Calculated properties

When Li at an Ru site in a-Ru50Ti50 (site average) is calculated with DFT (r2SCAN) (remark: not checked against measurements; a learned potential made the glass), the substitution energy (against bulk Li and bulk Ru) is 1.01 eV.

We ran rev-vdW-DF2 on Ta in place of one Si atom 0.4 Å below the Si-terminated ZrSi2(021) surface (axes c < a < b, Ta relaxes off the site) (remark: this method missed its lab check on pure metals; metastable, as a structure with a displaced host atom lies lower) and found that its substitution energy (Ta taken from solid Ta, Si returned to solid Si) is 2.82 eV and its segregation energy (from the like site 5.3 Å deep, negative if this site is favored) is 0.01 eV.